First-principles data

With RPBE//rev-vdW-DF2, we obtain for RuCl₂(CO)₃ adsorbed on Ru(0001) with an O precoverage of 10.1 nm⁻² (1.59 nm² cell) (remark: the same calculation in rev-vdW-DF2 missed its lab check on clean surfaces; an adsorbed state may be short-lived; it may split as it lands; the clean surface's cell may differ in width; it binds differently on the clean surface) a shift in adsorption energy vs. the clean surface (positive if weaker) of 2.16 eV.
With r2SCAN, we obtain for Zr-doped α-Ga₂O₃ (R-3c) with 3.12% of the Ga sites substituted (1.3×10²¹ cm⁻³) (periodic array of neutral dopants, at the undoped r2SCAN lattice, no spin-orbit coupling) (remark: the same calculation in HSE06 missed its lab check) a calculated doping-induced band gap change between the host-like band edges of 0.127 eV.